Computed values

Ti3Sn4OsO16 (space group Pmmm); r²SCAN+rVV10; ΔEf: -2.3 eV/atom
monoclinic BiSb₂O₆ (space group C2/c, monoclinic); r²SCAN; ΔEf: -1.5 eV/atom
Cs2PtSe2 (space group Immm); r²SCAN+rVV10; ΔEf: -1.1 eV/atom
BaSi4O9 (space group P321); r²SCAN; ΔEf: -3.1 eV/atom
tetragonal copper zirconium tin telluride CuZr₄Sn₃Te₄ (space group P4̄2m, tetragonal); GGA-PBEsol; ΔEf: -0.7 eV/atom
epsilon-zirconium(II) hydride; r²SCAN; ΔEf: -0.6 eV/atom [expt.: formation enthalpy -40.4 kcal/mol (single crystal, 298.15 K)]
triclinic Lu₈Ge₃RuO₂₀ (space group P1, triclinic); r²SCAN; ΔEf: -3.0 eV/atom
SrMn15TeS15 (space group R3m); HSE; ΔEf: -1.2 eV/atom
tetragonal HfTiRu₂ intermetallic (space group P4/mmm, tetragonal); r²SCAN; ΔEf: -0.8 eV/atom
Li2PtGa (space group P63/mmc); r²SCAN; ΔEf: -0.6 eV/atom
orthorhombic Ga₂SiSe (space group Pna2₁, orthorhombic); HSE; ΔEf: -0.3 eV/atom
orthorhombic LiPd intermetallic (space group Pnma, orthorhombic); r²SCAN; ΔEf: -0.3 eV/atom
orthorhombic rubidium yttrium palladium arsenide Rb₂YPd₅As₂ (space group Cmcm, orthorhombic); r²SCAN; ΔEf: -0.7 eV/atom
tetragonal Ti₁₆Nb₄N₂₀H (space group P4̄, tetragonal), without spin polarization; r²SCAN; ΔEf: -1.7 eV/atom
tetragonal BaB₂S (space group P4/mmm, tetragonal); r²SCAN+rVV10; ΔEf: -1.2 eV/atom
orthorhombic K₂Li₂SrNiAs₂S₂ (space group Pmma, orthorhombic); r²SCAN; ΔEf: -1.1 eV/atom